Calculated properties

compound  space group  method  average distance from Cd to its 14 nearest neighbors [Å]
Zn₃Sc₆CdMg₂  Cmmm, No. 65  r2SCAN meta-GGA  3.254